| formula | system | theory | remark | Bader charge on the attacked C atom [e] | leaving C Bader charge [e] | net Bader charge on the reacting molecule's Br [e] | transferred-H Bader charge [e] |
|---|---|---|---|---|---|---|---|
| hydrogenated a-C containing 36 atom % H (C96H54 supercell) | reaction C-C + HBr → C-Br + H-C of one molecule with one C-C bond, at one 1.58 Å bond picked for a low transition state, with the attacked C bonded to 1 H and 2 C, and the leaving C to 4 C at angles of 91°, 113° and 133° to the bond, with the molecule beside it, before it reacts | r2SCAN+rVV10 | the glass is a bond-switching model | 0.06 | -0.02 | -0.17 | 0.17 |